DFT results

Task: estimate the ωB97M-V//r2SCAN+rVV10 result for the etch reaction 1/2 In2O3(s) + 3 HCl(g) + PMe3(g) → InCl3(PMe3)(g) + 1.5 H2O(g) of bulk crystalline In2O3 (space group Ia-3) (remark: only r2SCAN+rVV10 has a lab check's verdict; the last uptake includes an O atom's return to its site).
Answer: overall reaction energy per atom removed -1.65 eV

Task: estimate the ωB97M-V//r2SCAN+rVV10 result for the reaction OH* + Hthd → thd* + H2O (Hthd = 2,2,6,6-tetramethyl-3,5-heptanedione (enol)) on amorphous SiO2 film surface with an areal OH density of 4.1/nm² (slab cell with a surface area of 1.45 nm²) (remark: not checked against measurements; one patch of a glass that a learned potential made; the slab has a lower form).
Answer: reaction energy (from the separated reactants to the adsorbed products) -0.76 eV, reaction energy (from the separated reactants to the separated products) -0.36 eV and desorption energy of the gaseous product 0.40 eV

Q: What does r2SCAN+rVV10 give for PH3* on hexagonal La2O3(0001) hydroxylated to 10.0 OH per nm² (adsorbed as the whole molecule, 0.83 per square nanometre) (remark: one of several forms of this termination; the surface is metastable, as it has a lower form; a bond of the surface opens)?
A: The deformation energy of the surface is 0.08 eV, the deformation energy of the adsorbate is 0.01 eV, the interaction energy of the deformed adsorbate and surface is -0.48 eV, the nonlocal dispersion term of the adsorption energy is -0.19 eV, the zero-point energy change on adsorption is 0.05 eV and the highest harmonic wavenumber of the adsorbate is 2425 cm-1.

Q: What does RPBE ΔSCF on r2SCAN+rVV10 geometries give for a C atom (bonded to 3 C and N; C-C 1.52 to 1.53 Å, C-N 1.55 Å) of intact adsorbed SiH2(NHtBu)2 on bare CoSi2(111), ending in a Si-Co-Si trilayer (coverage 0.91 per nm²) (remark: its lab check passed, but had no case like this; at best metastable, as a reacted form is lower)?
A: The core-level C 1s binding energy (from the Fermi level, calibrated to one measured line) is 286.27 eV.